Calculated properties

According to DFT-PBE, ordered Ca5Zn0.5Cd0.5O6 (C2/m, No. 12) has a ΔHf of -2.65 eV atom⁻¹.